1. α-Al2O3 (space group R-3c), Mg on Al's site next to N on O's site, charge +1, spin 1/2, about C1 symmetry, nucleus: O with 4 Al at 1.84 to 2.01 Å, 2.59 Å from the atom with the most spin: HSE06 principal component of A(¹⁷O) with the smallest absolute value -4.84 MHz, ¹⁷O A-tensor eigenvalue of intermediate magnitude -4.91 MHz, principal component of A(¹⁷O) with the largest absolute value -25.6 MHz, core contribution to the ¹⁷O Fermi contact term 5.37 MHz
2. HfSiO4 (space group I41/amd), Mn on Hf's site, charge -1, spin 2, about C2v symmetry, nucleus: O with 1 Si at 1.64 Å, 1 Mn at 1.97 Å and 1 Hf at 2.28 Å, 1.97 Å from the atom with the most spin, mean of 2 alike: HSE06 principal component of A(¹⁷O) with the smallest absolute value 2.17 MHz, ¹⁷O A-tensor eigenvalue of intermediate magnitude 3.63 MHz, principal component of A(¹⁷O) with the largest absolute value 6.86 MHz, core contribution to the ¹⁷O Fermi contact term -0.67 MHz
3. monoclinic ZrO2 (space group P21/c), Sr on Zr's site next to Ta on Zr's site, charge -2, spin 1/2, about C1 symmetry, nucleus: O with 1 Ta at 2.04 Å and 2 Zr at 2.09 to 2.15 Å, 2.04 Å from the atom with the most spin: HSE06 principal component of A(¹⁷O) with the smallest absolute value -1.90 MHz, ¹⁷O A-tensor eigenvalue of intermediate magnitude 5.93 MHz, principal component of A(¹⁷O) with the largest absolute value 7.78 MHz, core contribution to the ¹⁷O Fermi contact term 0.46 MHz
4. m-hafnium(IV) oxide, cadmium-for-hafnium substitution, charge -1, spin 1/2, about C1 symmetry, nucleus: O with 3 Hf at 2.13 to 2.20 Å and 1 Cd at 2.35 Å, 2.67 Å from the atom with the most spin: HSE06 (remark: this charge is never the stable one) principal component of A(¹⁷O) with the smallest absolute value 0.66 MHz, ¹⁷O A-tensor eigenvalue of intermediate magnitude 1.14 MHz, principal component of A(¹⁷O) with the largest absolute value -15.4 MHz, core contribution to the ¹⁷O Fermi contact term 4.48 MHz
5. MgO (space group Fm-3m), F on O's site next to Sc on Mg's site, charge +1, spin 1/2, about C2v symmetry, nucleus: O with 6 Mg at 2.08 to 2.15 Å, 3.63 Å from the atom with the most spin, mean of 4 alike: HSE06 principal component of A(¹⁷O) with the smallest absolute value -0.77 MHz, ¹⁷O A-tensor eigenvalue of intermediate magnitude -0.80 MHz, principal component of A(¹⁷O) with the largest absolute value -1.76 MHz, core contribution to the ¹⁷O Fermi contact term 0.06 MHz
6. α-quartz silicon(IV) oxide, complex formed by a germanium-for-silicon substitution and a gallium-for-silicon substitution, charge +1, spin 1, about C1 symmetry, nucleus: O with 1 Si at 1.70 Å and 1 Ga at 1.90 Å, 2.84 Å from the atom with the most spin: HSE06 principal component of A(¹⁷O) with the smallest absolute value 34.6 MHz, ¹⁷O A-tensor eigenvalue of intermediate magnitude 36.3 MHz, principal component of A(¹⁷O) with the largest absolute value -144 MHz, core contribution to the ¹⁷O Fermi contact term 50.8 MHz
7. hexagonal lanthanum sesquioxide (space group P3̄m1, no. 164), complex formed by an oxygen vacancy and a strontium-for-lanthanum substitution, charge 0, spin 1/2, on the O site with 6 La at a mean 2.73 Å, about Cs symmetry, nucleus: O with 4 La at 2.30 to 2.45 Å, 2.3 Å from the atom with the most spin: HSE06 principal component of A(¹⁷O) with the smallest absolute value -4.05 MHz, ¹⁷O A-tensor eigenvalue of intermediate magnitude -4.10 MHz, principal component of A(¹⁷O) with the largest absolute value -6.22 MHz, core contribution to the ¹⁷O Fermi contact term 0.44 MHz
8. wurtzite ZnO (space group P63mc), Cu on Zn's site next to a vacancy of O, charge 0, spin 1/2, about Cs symmetry, nucleus: O with 1 Cu at 1.95 Å and 3 Zn at 1.97 to 2.00 Å, 1.95 Å from the atom with the most spin, mean of 2 alike: HSE06 (remark: this charge is never the stable one) principal component of A(¹⁷O) with the smallest absolute value -4.48 MHz, ¹⁷O A-tensor eigenvalue of intermediate magnitude -5.11 MHz, principal component of A(¹⁷O) with the largest absolute value -32.7 MHz, core contribution to the ¹⁷O Fermi contact term 7.19 MHz
9. ordered Hf₀.₅Zr₀.₅O₂ (space group Pc, no. 7), complex formed by an oxygen interstitial and a tantalum-for-hafnium substitution, polar orthorhombic phase, Hf and Zr in alternate (001) planes, charge -2, spin 1/2, about C1 symmetry, nucleus: O with 2 Zr at 2.01 to 2.17 Å and 1 Ta at 2.10 Å, 2.1 Å from the atom with the most spin: HSE06 principal component of A(¹⁷O) with the smallest absolute value 4.75 MHz, ¹⁷O A-tensor eigenvalue of intermediate magnitude 6.66 MHz, principal component of A(¹⁷O) with the largest absolute value -7.91 MHz, core contribution to the ¹⁷O Fermi contact term 1.81 MHz
10. c-diindium trioxide, osmium-for-indium substitution, charge +3, spin 1, on the In site with 6 O at a mean 2.19 Å, about C2 symmetry, nucleus: O with 1 Os at 1.87 Å and 3 In at 2.34 to 2.43 Å, 1.87 Å from the atom with the most spin, mean of 2 alike: HSE06 principal component of A(¹⁷O) with the smallest absolute value 5.44 MHz, ¹⁷O A-tensor eigenvalue of intermediate magnitude -9.94 MHz, principal component of A(¹⁷O) with the largest absolute value -16.0 MHz, core contribution to the ¹⁷O Fermi contact term 8.72 MHz
11. rutile titanium(IV) oxide, osmium-for-titanium substitution, charge 0, spin 1, about D2h symmetry, nucleus: O with 3 Ti at 1.95 to 1.97 Å, 4.08 Å from the atom with the most spin, mean of 8 alike: HSE06 principal component of A(¹⁷O) with the smallest absolute value 0.02 MHz, ¹⁷O A-tensor eigenvalue of intermediate magnitude 0.04 MHz, principal component of A(¹⁷O) with the largest absolute value -0.81 MHz, core contribution to the ¹⁷O Fermi contact term 0.11 MHz